We ran HSE06 on neutral V_F (site 1 of 2) in tetragonal Cd4OF6 (P4_2/nmc, #137) (44-atom supercell, referenced to the pure elements) (remark: doubtful: it includes the strain energy of another functional's geometry) and found that its formation energy E_f is 4.6 eV.
When SrCa2Ga2 (P4/mbm) is calculated with PBEsol, the E_form is -0.3 eV atom⁻¹.
When orthorhombic sodium trithiophosphate (Na3POS3) (Cmc2_1, #36) is calculated with HSE06, the calculated largest eigenvalue gap in the neighborhood of the Fermi level is 4.068 eV and the calculated highest occupied to lowest unoccupied eigenvalue gap is 4.068 eV.
We ran PBEsol on a (110) film of SrFeN2 (≈9-Å-thick layer, indices in the ordered crystal's lattice basis) and found that its electronic DOS in a window of about ±0.2 eV centered on the Fermi energy is 0.628 states/eV per atom.
When the (110) face of cubic NbCr (Pm-3m, #221) (4.3 Å thick) is calculated with r2SCAN, the WF is 4.4 eV.
When the (10-10) face of rhombohedral BaCaF2 (R-3m, #166) (11.3 Å thick) is calculated with r2SCAN, the γ_surf is 0.5 J/m2.
We ran HISS on a sheet of Hf2PtS3Se3 and found that its E_vac − E_VBM is 6.6 eV.
When tetragonal Ba5AgZn4 (P4/mmm, #123) is calculated with PBEsol, the cell volume per atom is 32 A^3/atom.
We ran PBEsol on Au substituting for Zn in Ca2MgZnBi4 (C2) (1 in 4) and found that its energy of substitution is -0.6 eV.
We ran OFR2 on Zr substituting for Nb in NbWCo4 (P-3m1) (1 in 6) (remark: doubtful: it includes the strain energy of another functional's geometry) and found that its energy of substitution is -0.1 eV.
We ran PBEsol on the (100) face of t-hafnium oxide (5.3 Å thick) (remark: doubtful: the cell's symmetry or starting geometry may have kept it from a lower structure) and found that its calculated bandgap is 2.5 eV. As measured, bulk HfO2 (monoclinic, P21/c) has a band gap of 5.8 eV.
When the (111) surface of L12 AgCu3 (Pm-3m) (8.6 Å film) is calculated with PBEsol, the calculated bandgap is 0.0 eV.